With r²SCAN+U, we obtain for a neutral phosphorus vacancy (V_P) in Cr3(PO4)2 (P2_1/c, monoclinic) (μ_P at the P-rich limit) a defect formation enthalpy ΔH_f of 5.76 eV. Calculations on a neutral silicon vacancy (V_Si) in BaSi2O5 (Pnma, orthorhombic) (μ_Si at the Si-rich limit) with r²SCAN yield a defect formation enthalpy ΔH_f of 12.97 eV. With r²SCAN, we obtain for a neutral oxygen vacancy (V_O) in HfGeO4 (I4_1/a, tetragonal) (μ_O at the O-rich limit) a defect formation enthalpy ΔH_f of 4.49 eV. Calculations on a neutral silicon vacancy (Vac_Si) in ZrVSi (P4/nmm, tetragonal) (μ_Si at the Si-rich limit) with r²SCAN yield a defect formation enthalpy ΔH_f of 4.28 eV. With r²SCAN+rVV10, we obtain for a neutral copper vacancy (V_Cu) in BaCuSb (P6_3/mmc, hexagonal) (μ_Cu at the Cu-rich limit) a defect formation enthalpy ΔH_f of 0.23 eV. With r²SCAN, we obtain for a neutral Co vacancy in LaCo2AsN (Cmcm) (Co-rich) a defect formation enthalpy ΔH_f of 0.34 eV. As measured, Ni (fcc, Fm-3m) has a vacancy formation energy of 1.79 eV. With r²SCAN, we obtain for a neutral single vacancy (V_Ni) in hcp Ni (μ_Ni at the Ni-rich limit) a defect formation enthalpy ΔH_f of 1.36 eV. With r²SCAN, we obtain for a neutral carbon vacancy (V_C) in Ta4AlC3 (P6_3/mmc, hexagonal) (Wyckoff position 2a at (0, 0, 0), C-rich limit) a defect formation enthalpy ΔH_f of 0.62 eV. With r²SCAN, we obtain for a neutral manganese vacancy (V_Mn) in La3Mn4Sn4 (Immm, orthorhombic) (μ_Mn at the Mn-rich limit) a defect formation enthalpy ΔH_f of 0.42 eV. With r²SCAN+U, we obtain for a neutral oxygen vacancy (V_O) in Fe2O2(TeO3) (P2_1/c, monoclinic) (Wyckoff position 4e at (0.23, 0.11, 0.69), O-rich limit) a defect formation enthalpy ΔH_f of 3.09 eV. With r²SCAN, we obtain for a neutral germanium vacancy (V_Ge) in chalcopyrite ZnGeAs2 (μ_Ge at the Ge-rich limit) (remark: ends as As on Ge's site beside a vacancy of As) a defect formation enthalpy ΔH_f of 1.96 eV. Calculations on a neutral O vacancy in Rh2O3 (Pbcn) (site 4c at 0 0.55 0.25, O-rich) with r²SCAN yield a defect formation enthalpy ΔH_f of 2.94 eV. Calculations on a neutral selenium vacancy (V_Se) in Si2SeS3 (Cm, monoclinic) (μ_Se at the Se-rich limit) with r²SCAN+rVV10 yield a defect formation enthalpy ΔH_f of 2.14 eV. With r²SCAN, we obtain for a neutral tantalum vacancy (V_Ta) in Ta4N5 (I4/m, tetragonal) (μ_Ta at the Ta-rich limit) a defect formation enthalpy ΔH_f of 2.00 eV. Calculations on a neutral gallium vacancy (V_Ga) in Ga8As7N (F-43m, cubic) (Wyckoff position 16e at (0.61, 0.61, 0.61), Ga-rich limit) with r²SCAN yield a defect formation enthalpy ΔH_f of 2.80 eV. With r²SCAN, we obtain for a neutral titanium vacancy (V_Ti) in HfTi3P2 (I4mm, tetragonal) (4b position, fractional coordinates (0, 0.5, 0.18), titanium-rich conditions) a defect formation enthalpy ΔH_f of 1.07 eV. With r²SCAN, we obtain for a neutral gallium vacancy (V_Ga) in Zr3Ti2Ga3 (P6_3/mcm, hexagonal) (μ_Ga at the Ga-rich limit) a defect formation enthalpy ΔH_f of 3.28 eV. With r²SCAN, we obtain for a neutral aluminum vacancy (V_Al) in SrAl2Si2 (P-3m1, trigonal) (μ_Al at the Al-rich limit) a defect formation enthalpy ΔH_f of 2.74 eV. Calculations on a neutral vanadium vacancy (Vac_V) in hexagonal VSi2 (μ_V at the V-rich limit) with r²SCAN yield a defect formation enthalpy ΔH_f of 3.32 eV. With r²SCAN, we obtain for a neutral nitrogen vacancy (V_N) in ScGa3N4 (Cm, monoclinic) (Wyckoff position 2a at (0.56, 0, 0.24), N-rich limit) a defect formation enthalpy ΔH_f of 3.30 eV. Calculations on a neutral Sn vacancy in Heusler Pd2TiSn (Fm-3m) (Sn-rich) with r²SCAN (remark: Another defect let the crystal relax to a form that is 5 meV per atom lower, so the crystal may be unstable, though in a metal so small a gain may come from the sampling of k-points) yield a defect formation enthalpy ΔH_f of 1.21 eV. With r²SCAN+U, we obtain for a neutral nickel vacancy (V_Ni) in NiScAlO4 (Imma, orthorhombic) (μ_Ni at the Ni-rich limit) a defect formation enthalpy ΔH_f of 4.51 eV. Calculations on a neutral barium vacancy (V_Ba) in anti-Ruddlesden–Popper Ba4As2O (I4/mmm, tetragonal) (Ba-rich chemical potential, lattice site 4c, frac. coords. [0, 0.5, 0]) with r²SCAN+rVV10 yield a defect formation enthalpy ΔH_f of 3.35 eV. Calculations on a neutral oxygen vacancy (V_O) in LiNbO3-type ZnTiO3 (R3c, rhombohedral) (μ_O at the O-rich limit) with r²SCAN yield a defect formation enthalpy ΔH_f of 5.41 eV. Calculations on a neutral nickel vacancy (Vac_Ni) in Ni(VO)2(PO4)2·4H2O (I4/m, tetragonal) (μ_Ni at the Ni-rich limit) with r²SCAN+U yield a defect formation enthalpy ΔH_f of 4.02 eV. With r²SCAN, we obtain for a neutral S vacancy in Zn2SeS (P3m1) (S-rich) a defect formation enthalpy ΔH_f of 4.06 eV. With r²SCAN, we obtain for a neutral P vacancy in chopinite Mg3(PO4)2 (P21/c) (P-rich) a defect formation enthalpy ΔH_f of 12.86 eV. With r²SCAN+rVV10, we obtain for a neutral mercury vacancy (V_Hg) in Mg2HgZn2Se5 (I-4m2, tetragonal) (μ_Hg at the Hg-rich limit) a defect formation enthalpy ΔH_f of 2.32 eV. Calculations on a neutral In vacancy in Ca2InN (Cmcm) (In-rich) with r²SCAN yield a defect formation enthalpy ΔH_f of 1.37 eV. With r²SCAN, we obtain for a neutral As vacancy in NiPdAs (P-62m) (site 2c at 1/3 2/3 0, As-rich) a defect formation enthalpy ΔH_f of 0.87 eV. With r²SCAN, we obtain for a neutral oxygen vacancy (V_O) in Ba3Ti2O7 (Fmm2, orthorhombic) (Wyckoff position 4a at (0, 0, 0.51), O-rich limit) a defect formation enthalpy ΔH_f of 5.28 eV. Calculations on a neutral aluminum vacancy (V_Al) in Fe4CoAl2 (R-3m, rhombohedral) (μ_Al at the Al-rich limit) with r²SCAN (remark: ends as Co on Al's site beside a vacancy of Co) yield a defect formation enthalpy ΔH_f of 2.15 eV.